formula & symmetry & functional & surface energy σ [J/m2] \\
\hline
TaHfN$_{3}$(121) slab & Pnma & r2SCAN & 1.76 \\